First-principles data

r2SCAN+rVV10 run on NiAlSb (nickel aluminum antimonide) (space group #164) finished: cell volume per atom = 18.5 Å3/atom
r2SCAN+U run on Zn3FeO4 (zinc iron oxide) (space group #29) finished: maximum atomic magnetic moment μ_max = 3.28 μB, magnetization = 0.00 T, ferromagnetic stabilization energy relative to the lowest competing magnetic order = -46 meV per magnetic atom
r2SCAN run on Ti3B4C (space group #194) finished: bulk modulus K = 257 GPa
r2SCAN+U run on MgNiFe2Mo2O8 (space group #12) finished: cell volume per atom = 11.2 Å3/atom
GW (G₀W₀@HSE06) run on Na3CdOF3 (space group #123) finished: theoretical band-gap energy = 3.37 eV
r2SCAN run on BaGe2NbN5 (space group #19) finished: crystallographic density D_x = 5.29 g/cm³, energy above the lowest-energy combination of other phases = 6 meV per atom, atomization energy per atom = 5.17 eV/atom
r2SCAN run on Co3Pd9Te8 (space group C2) finished: E_f = -0.25 eV/atom
r2SCAN+U run on CuCd3Os4O14 (space group C2) (remark: the magnetic order is undecided) finished: total magnetic moment per atom = 0.05 μ_B/atom
r2SCAN run on Ba2C (space group C2/m) finished: crystallographic density D_x = 4.15 g/cm³, atomization energy per atom = 3.43 eV/atom, DOS(E_F) = 0.232 per eV per atom
r2SCAN run on intermetallic Ni6Ir (space group #148), treated as non-magnetic finished: E_f = 0.07 eV/atom
r2SCAN+U run on Al2VO4 (aluminum vanadium oxide) (space group #11) finished: cell volume per atom = 9.6 Å3/atom
PBEsol run on Fe2VGe (space group Fm-3m) finished: bulk modulus K = 236 GPa
vdW-DF3-opt2 run on trigonal Bi2Ge2Te5 finished: cell volume per atom = 31.2 Å3/atom
r2SCAN run on Cr5B4 (chromium boride) (space group #115) finished: E_f = -0.37 eV/atom
r2SCAN run on BaMn2Cr2F12 (barium manganese chromium fluoride) (space group #115) finished: cell volume per atom = 15.2 Å3/atom
r2SCAN+rVV10 run on GeAs2Se5 (space group #14) finished: crystallographic density D_x = 4.95 g/cm³, energy above the lowest-energy combination of other phases = 15 meV per atom, atomization energy per atom = 3.15 eV/atom
r2SCAN+U run on NiScSbO5 (space group #158) finished: theoretical E_g^dir = 2.78 eV
r2SCAN+rVV10 run on Au2VSb (space group C2/m) (remark: the magnetic order is undecided) finished: maximum atomic magnetic moment μ_max = 1.98 μB, magnetization = 0.00 T, absolute value of the spin polarization at E_F = 0.00 %
r2SCAN+U run on CdNiO2 (space group Fd-3m) finished: G-modulus = 72 GPa, modulus of elasticity = 190 GPa
r2SCAN run on intermetallic CoNi3Pt2 (space group #123) finished: bulk modulus K = 229 GPa
r2SCAN run on TiFe2GaC2 (titanium iron gallium carbide) (space group #194) finished: maximum atomic magnetic moment μ_max = 1.44 μB, magnetization = 0.00 T, absolute value of the spin polarization at E_F = 0.00 %, ferromagnetic stabilization energy relative to the lowest competing magnetic order = -102.8 meV per magnetic atom
r2SCAN run on TiTa3N6 (titanium tantalum nitride) (space group #8) finished: E_f = -1.37 eV/atom
r2SCAN run on NaSr2TcO6 (sodium strontium technetium oxide) (space group #14) finished: total magnetic moment per atom = 0.00 μ_B/atom
r2SCAN run on CaPd2SeO6 (space group P21/c) finished: cell volume per atom = 13.6 Å3/atom